| Compound | System | Method | Remark | Mean Bader charge before the modification, lifted surface N bonded to 1 H of the added atoms [e] | Final mean Bader charge on lifted surface N with 1 bonds to added H [e] |
|---|---|---|---|---|---|
| GaN(10-10), with one OH on each top Ga and one H on each top N, after adsorbing 1.0 HCl per nm² | 0.99 nm² cell | r2SCAN+rVV10 | a rebuilt layer, which a real surface needn't reach | -1.51 | -1.13 |